Calculated properties

## single Ru adatom on the Ta(110) surface alloy with 25 at.% Ag in the outermost layer
RPBE results
remark: not checked against measurements; the added element's arrangement is assumed
adatom migration barrier for hopping in the most favourable direction: 1.516 eV
exchange-mechanism migration barrier of the adatom at the surface: 1.368 eV